Simulation summary

the La adatom on Si-terminated ThSi2-type LaSi2(101), top atoms shifted to the lowest form found in the cut's own cell by r2SCAN + transition-state theory with r2SCAN vibrations (remark: this method missed its lab check on pure metals' adatoms; its lowest form is La on Si's site plus Si adatom; a lower path may exist; uses lower magnetic states in which it wasn't relaxed; this form of the face wouldn't be stable in equilibrium) -> log10 of the defect's own diffusion coefficient in cm²/s at 300 °C (along [010]) -10.6, log10 of the surface mass-transport diffusivity δD in cm³/s at 100 °C (along [010], stoichiometric crystal) -38.3, log10 of the surface mass-transport diffusivity δD in cm³/s at 300 °C (along [010], stoichiometric crystal) -28.5, log10 of the surface mass-transport diffusivity δD in cm³/s at 400 °C (along [010], stoichiometric crystal) -25.8